DFT results

Task: estimate the r²SCAN result for the (010) surface of BaMg40Zn7N32 [Imm2].
Answer: E_surf 1.10 J m⁻²

Task: estimate the r²SCAN result for the (010) surface of Hg2CdTe2S [Cmc21].
Answer: E_surf 0.19 J m⁻²

Q: What does r²SCAN+rVV10 give for the (0001) surface plane of 1T-hafnium disulfide?
A: The E_surf is 0.16 J m⁻².

Task: estimate the r²SCAN result for the (10-12) surface plane of hexagonal In3MgTm5 [P6_3/mcm].
Answer: E_surf 1.21 J m⁻²

Task: estimate the r²SCAN result for the (10-11) surface plane of rhombohedral Rh3Y2Ge [R-3m].
Answer: E_surf 1.64 J m⁻²

Task: estimate the r²SCAN result for the (332) surface plane of tetragonal AlTh2 [I4/mcm].
Answer: E_surf 1.26 J m⁻²

Q: What does GGA-PBEsol give for the (100) surface plane of antiperovskite AlSc3C [Pm-3m]?
A: The E_surf is 1.56 J m⁻².

Task: estimate the r²SCAN+rVV10 result for the (11-2) surface plane of monoclinic Ga3CuZr2 [Cm].
Answer: E_surf 1.86 J m⁻²

Task: estimate the r²SCAN+rVV10 result for the (12-1) surface plane of monoclinic ZrK2Te3 [P2_1/c].
Answer: E_surf 0.35 J m⁻²

Task: estimate the r²SCAN result for the (301) surface of Bi12AlO20 [I23] (remark: perhaps lowered by a distortion).
Answer: E_surf 0.43 J m⁻²

Q: What does r²SCAN give for the (001) surface plane of monoclinic Au6Ca [C2/c]?
A: The E_surf is 0.96 J m⁻².

Q: What does r²SCAN give for the (01-11) surface plane of trigonal Al3Cu2 [P-3m1]?
A: The E_surf is 1.17 J m⁻².

Task: estimate the r²SCAN+rVV10 result for the (112) surface plane of tetragonal bismuth arsenate (BiAsO4) [I4_1/a].
Answer: E_surf 0.91 J m⁻²

Q: What does r²SCAN give for the (20-23) surface plane of hexagonal Ir3RuHo2 [P6_3/mmc]?
A: The E_surf is 2.22 J m⁻².

Q: What does r²SCAN give for the (100) surface plane of triclinic CaSrNaSi4O10F [P-1] (remark: may be polar)?
A: The E_surf is 1.17 J m⁻².

Task: estimate the r²SCAN result for the (103) surface of HfCu2 [I4/mmm].
Answer: E_surf 2.03 J m⁻²